Within r2SCAN, HgTlY in P-3m1 is found to have a free-carrier plasma frequency of 2.03 eV, a Fermi velocity vF (rms) of 4.93 ×10⁵ m/s, an electrical resistivity times electron MFP of 61.2 ×10⁻¹⁶ Ω m², a smallest intraband plasma frequency of 1.80 eV, a maximum plasma frequency of 2.14 eV and a ρλ along the most favorable axis of 55.9 ×10⁻¹⁶ Ω m².
Within r2SCAN, Mo3S3I in R-3 is found to have a resistivity–mean free path product along the worst axis of 67.9 ×10⁻¹⁶ Ω m² and a charge-current spin polarization Pj of -3 %.